Computed values

The reaction Ru(tmm)(CO)3 → Ru(tmm)(CO)2* + CO* (Ru(tmm)(CO)3 = tricarbonyl(trimethylenemethane)ruthenium) at a full inhibitor layer of iodoethane (bound by EtI → C2H5* + I*; 1.7 per nm²) on clean (100) surface of TiN (in-plane cell area 1.78 nm², pressure of the gas 10 Pa) was studied in transition-state theory on optB88-vdW//r²SCAN+rVV10 (remark: not checked against measurements; an unconfirmed saddle; its electronic state is in doubt; the product can fall back, so it assumes a further step that takes 1 s; with estimated vibrations), where its log10 of the net rate per site in s⁻¹, ignoring competing reactions (150 °C) equals -0.3, its log10 of the net rate per site in s⁻¹, ignoring competing reactions (250 °C) equals -0.5 and its log10 of the net rate per site in s⁻¹, ignoring competing reactions (350 °C) equals -2.5.
The reaction Ru(tmm)(CO)3 → Ru(tmm)(CO)2* + CO (Ru(tmm)(CO)3 = tricarbonyl(trimethylenemethane)ruthenium) at a full inhibitor layer of (dimethylamino)dimethyl(3,3,3-trifluoropropyl)silane (bound by SiMe2(C2H4CF3)(NMe2) + H* → SiC5H10F3* + C2H7N; 2.1 per nm²), less one molecule per cell, on amorphous SiO2 with 4.1 OH per 100 Å² of surface (1.45 nm² supercell) was studied in HSE06-D3(BJ)//r²SCAN+rVV10 (remark: not checked against measurements; one patch of a glass that a learned potential made; the slab has a lower form), where its transition-state energy (relative to the separated reactants) equals 1.16 eV, its activation barrier (from the adsorbed state) equals 1.90 eV, its shift of the transition-state energy by the inhibitor (inhibited less uninhibited surface, each at its best site) equals 0.21 eV, its reaction energy (from the separated reactants to the adsorbed products) equals 0.87 eV and its reaction energy (from the separated reactants to the separated products) equals 0.98 eV.